Computed values

r²SCAN, static, by perturbation theory run on Ba1 S6 Sr1 Te2 (space group R3) finished: powder's static d = 64.97 pm/V, largest static d for like polarisations = 83.87 pm/V
r²SCAN+rVV10 run on Mo1 O4 Tl2 (space group Pna21) finished: net moment = 0.00 μB/atom
r²SCAN+D4 run on Br1 Cl1 Cu1 Li1 (space group R3m) finished: calculated band gap = 1.92 eV
PET-OMat, Reuss's bound at 300 K (on a structure that the potential relaxed and DFT didn't) run on Dy1 Na1 Pb2 (space group P4/mmm) finished: Reuss bulk modulus at 300 K by a learned potential = 35 GPa
r²SCAN+rVV10 run on Li2WO4-IV finished: density = 6.29 g/cm³, cohesive energy = 5.72 eV/atom
r2SCAN run on AuTh2N2 (space group I4/mmm) finished: lowest plasma frequency of any direction = 0.98 eV, highest plasma frequency of any direction = 4.06 eV, root-mean-square Fermi velocity = 5.45 10⁵ m/s, resistivity times mean free path = 24.1 10⁻¹⁶ Ω m², resistivity times mean free path, along the best axis = 16.5 10⁻¹⁶ Ω m², resistivity times mean free path, along the worst axis = 282.9 10⁻¹⁶ Ω m²
r2SCAN run on RbDyO2 (space group R-3m) (remark: 4f moments left out) finished: net moment = 0.00 μB/atom
vdW-DF3-opt2 run on Cd1 H6 Ir1 K1 (space group F-43m) finished: volume = 10.6 Å³/atom